Calculated properties

gallium phosphide (GaP), Ga antisite on the P site (Ga_P), charge 0, spin 1, about C3v symmetry, nucleus: Ga with 3 P at 2.33 to 2.36 Å and 1 Ga at 2.50 Å, 2.5 Å from the atom with the most spin, mean of 3 alike by r2SCAN on HSE06 geometries (remark: the ground state is unsure; the isotropic part lacks core polarization; in a test radical the isotropic part was over 25% off the all-electron value) → gallium-69 contact hyperfine constant 162 MHz, axial hyperfine coupling constant b of ⁶⁹Ga (with A∥ = a + 2b) 32.0 MHz
uncoated wurtzite-phase ZnO (10-10), ordered monolayer of the phosphonic acid C11H23O3P (R-PO(OH)2 → RPO3H* + H*, R = undec-10-enyl, H* on a surface anion), 1-molecule cell, 2.98 molecules/nm² by rev-vdW-DF2 (remark: not checked against measurements) → reaction energy per molecule relative to the uncoated surface and gas-phase molecules (negative = favorable) -3.95 eV, ΔE_rxn per unit area (vs uncoated surface + gas, negative if exothermic) -11.8 eV/nm²
wurtzite GaN (P63mc), Ca on Ga's site next to interstitial Ga, in its lowest form at each charge by DD-r2SCAN (remark: not checked against measurements) → defect relaxation volume for q = 0 29.3 Å^3, strain derivative of the formation energy in charge state 0 under tensile biaxial strain in the (001) plane -394 meV/%, strain derivative of the defect formation energy for uniaxial stress along [100] (tensile strain positive), charge state 0, minimum over defect orientations -190 meV/%, maximum ∂E_form/∂ε over orientations, uniaxial tension along [100] with lateral relaxation, charge state 0 -78 meV/%
gas-phase reaction TaMe5 → TaMe4 + Me by a collision-limit estimate on ωB97M-V//PBE0-D3(BJ) (remark: not checked against measurements) → log10 of an upper bound on the high-pressure rate constant in s⁻¹ at 200 °C -6.6, log10 of an upper bound on the high-pressure rate constant in s⁻¹ at 300 °C -2.2, log10 of an upper bound on the high-pressure rate constant in s⁻¹ at 400 °C 0.9